First-principles data

| Crystal | Space group | Method | Remark | Result |
|---|---|---|---|---|
| MgHg3ZnTe5 | R3m | DFT (PBEsol) | - | elastic stiffness constant C44 12.55 GPa; Poisson's ratio (Voigt–Reuss–Hill average) 0.345; polycrystalline longitudinal sound velocity 3.016 km/s; polycrystalline shear wave velocity 1.467 km/s; θ_D from elastic constants 153.1 K |
| Al4Te2SeS | R3m | PET-MAD-S 1.6+D3(BJ) (machine-learned potential) | - | elastic stiffness constant C44 9.28 GPa; Poisson's ratio (Voigt–Reuss–Hill average) 0.213 |
| CdHgZn₂Se₄ | #160 | DFT (PBEsol) | - | elastic stiffness constant C44 17.10 GPa; Poisson's ratio (Voigt–Reuss–Hill average) 0.346; polycrystalline longitudinal sound velocity 3.639 km/s; polycrystalline shear wave velocity 1.767 km/s; θ_D from elastic constants 201.3 K |
| LaNiAl₄Ge₂ | #166 | MACE-MPA-0 (machine-learned potential) | - | elastic stiffness constant C44 31.59 GPa; Poisson's ratio (Voigt–Reuss–Hill average) 0.301; polycrystalline longitudinal sound velocity 5.127 km/s; polycrystalline shear wave velocity 2.734 km/s; θ_D from elastic constants 336.1 K |
| Cd₂SeTe | #156 | PET-OMAD-S (machine-learned potential) | - | elastic stiffness constant C44 11.77 GPa; Poisson's ratio (Voigt–Reuss–Hill average) 0.364; polycrystalline longitudinal sound velocity 3.292 km/s; polycrystalline shear wave velocity 1.524 km/s; θ_D from elastic constants 162.5 K |
| NaSrP | #129 | PET-OMat-S (machine-learned potential) | - | elastic stiffness constant C44 5.21 GPa; Poisson's ratio (Voigt–Reuss–Hill average) 0.290; polycrystalline longitudinal sound velocity 4.055 km/s; polycrystalline shear wave velocity 2.204 km/s; θ_D from elastic constants 227.6 K |
| Ti2Au | I4/mmm | EAM (force field) | doubtful: it relaxed to a cell whose proportions differ from the given one's by over 8% | elastic stiffness constant C44 43.22 GPa; Poisson's ratio (Voigt–Reuss–Hill average) 0.387; polycrystalline longitudinal sound velocity 4.022 km/s; polycrystalline shear wave velocity 1.730 km/s; θ_D from elastic constants 222.0 K |
| Cd₆ZnSe₇ | #160 | PET-OMat-S (machine-learned potential) | - | elastic stiffness constant C44 14.11 GPa; Poisson's ratio (Voigt–Reuss–Hill average) 0.340; polycrystalline longitudinal sound velocity 3.558 km/s; polycrystalline shear wave velocity 1.751 km/s; θ_D from elastic constants 190.5 K |
| RbRhTe₂ | #164 | PET-MAD-S 1.6 (machine-learned potential) | - | elastic stiffness constant C44 27.70 GPa; Poisson's ratio (Voigt–Reuss–Hill average) 0.252; polycrystalline longitudinal sound velocity 3.610 km/s; polycrystalline shear wave velocity 2.078 km/s; θ_D from elastic constants 222.5 K |
| GdIr2Ga2 | I4/mmm | MACE-MPA-0 (machine-learned potential) | - | elastic stiffness constant C44 45.39 GPa; Poisson's ratio (Voigt–Reuss–Hill average) 0.327; polycrystalline longitudinal sound velocity 3.972 km/s; polycrystalline shear wave velocity 2.013 km/s; θ_D from elastic constants 255.2 K |
| RhNiCuGa | #216 | DFT (PBEsol) | - | elastic stiffness constant C44 112.5 GPa; Poisson's ratio (Voigt–Reuss–Hill average) 0.350; polycrystalline longitudinal sound velocity 5.429 km/s; polycrystalline shear wave velocity 2.610 km/s; θ_D from elastic constants 379.9 K |
| CoIn₂Cu | #123 | SevenNet-0 (machine-learned potential) | not the ground state | elastic stiffness constant C44 31.56 GPa; Poisson's ratio (Voigt–Reuss–Hill average) 0.422; polycrystalline longitudinal sound velocity 3.888 km/s; polycrystalline shear wave velocity 1.425 km/s; θ_D from elastic constants 190.4 K |
| V3Ta2NbC6 | P4mm | SevenNet-0 (machine-learned potential) | - | elastic stiffness constant C44 61.28 GPa; Poisson's ratio (Voigt–Reuss–Hill average) 0.366; polycrystalline longitudinal sound velocity 6.967 km/s; polycrystalline shear wave velocity 3.204 km/s; θ_D from elastic constants 494.9 K |
| Pt₂Ag₃ | #166 | EAM (force field) | - | elastic stiffness constant C44 36.53 GPa; Poisson's ratio (Voigt–Reuss–Hill average) 0.359; polycrystalline longitudinal sound velocity 3.844 km/s; polycrystalline shear wave velocity 1.800 km/s; θ_D from elastic constants 241.4 K |
| Mn₂Al₂Ge | #164 | MACE-MPA-0 (machine-learned potential) | - | elastic stiffness constant C44 64.96 GPa; Poisson's ratio (Voigt–Reuss–Hill average) 0.272; polycrystalline longitudinal sound velocity 5.792 km/s; polycrystalline shear wave velocity 3.241 km/s; θ_D from elastic constants 433.5 K |
| VMo₃ | #225 | r2SCAN meta-GGA | - | elastic stiffness constant C44 85.02 GPa; Poisson's ratio (Voigt–Reuss–Hill average) 0.316; polycrystalline longitudinal sound velocity 6.549 km/s; polycrystalline shear wave velocity 3.395 km/s; θ_D from elastic constants 458.2 K |
| CuPbBi | #216 | DFT-LDA | - | elastic stiffness constant C44 7.26 GPa; Poisson's ratio (Voigt–Reuss–Hill average) 0.394; polycrystalline longitudinal sound velocity 2.866 km/s; polycrystalline shear wave velocity 1.199 km/s; θ_D from elastic constants 139.7 K |
| Sr₄As₂HBr | #166 | PET-OMAD-S+D3(BJ) (machine-learned potential) | - | elastic stiffness constant C44 28.58 GPa; Poisson's ratio (Voigt–Reuss–Hill average) 0.231; polycrystalline longitudinal sound velocity 3.617 km/s; polycrystalline shear wave velocity 2.138 km/s; θ_D from elastic constants 234.3 K |
| Au₂AgIn | #119 | SevenNet-0 (machine-learned potential) | - | elastic stiffness constant C44 1.88 GPa; Poisson's ratio (Voigt–Reuss–Hill average) 0.479; polycrystalline longitudinal sound velocity 2.824 km/s; polycrystalline shear wave velocity 0.570 km/s; θ_D from elastic constants 72.67 K |
| ZrVW2 | P4/mmm | HSE06 hybrid DFT | - | elastic stiffness constant C44 -28.41 GPa |
| Ti₂In | #194 | PET-OMAD-S (machine-learned potential) | - | elastic stiffness constant C44 45.24 GPa; Poisson's ratio (Voigt–Reuss–Hill average) 0.303; polycrystalline longitudinal sound velocity 5.089 km/s; polycrystalline shear wave velocity 2.704 km/s; θ_D from elastic constants 343.7 K |
| BaB₂HfO₆ | #148 | PET-MAD-S 1.6 (machine-learned potential) | - | elastic stiffness constant C44 21.59 GPa; Poisson's ratio (Voigt–Reuss–Hill average) 0.327; polycrystalline longitudinal sound velocity 5.203 km/s; polycrystalline shear wave velocity 2.639 km/s; θ_D from elastic constants 374.4 K |
| ZrNbVN₃ | #182 | MACE-MPA-0 (machine-learned potential) | - | elastic stiffness constant C44 91.37 GPa; Poisson's ratio (Voigt–Reuss–Hill average) 0.328; polycrystalline longitudinal sound velocity 7.721 km/s; polycrystalline shear wave velocity 3.909 km/s; θ_D from elastic constants 588.0 K |
| SrAg₅In | #119 | SevenNet-l3i5 (machine-learned potential) | - | elastic stiffness constant C44 12.68 GPa; Poisson's ratio (Voigt–Reuss–Hill average) 0.379; polycrystalline longitudinal sound velocity 3.163 km/s; polycrystalline shear wave velocity 1.395 km/s; θ_D from elastic constants 168.0 K |